DFT results

Hg(ClO4)2·6H2O [P-3m1] | HSE06 hybrid DFT | theoretical band gap 5.6 eV
Nb10Ge7 [P-31m] | r2SCAN meta-GGA | absorption cross section per particle volume (C_abs/V) for a small sphere immersed in water, 400 to 700 nm 13 μm²/μm³ | absorption cross section per particle volume (C_abs/V) for a small sphere immersed in water, 700 to 1350 nm 4.6 μm²/μm³
La2Y3Se4 [Immm] | r2SCAN+rVV10 | La 5d partial density of states at the Fermi level per eV per La atom 0.99 | La 4f partial density of states at the Fermi level per eV per La atom 0.14 | Y 4d partial density of states at the Fermi level per eV per Y atom 0.75 | Se 4p partial density of states at the Fermi level per eV per Se atom 0.068
Y2MnRh4As3 [P-4m2] | r2SCAN meta-GGA | maximum sphere-projected spin moment 3.63 Bohr magnetons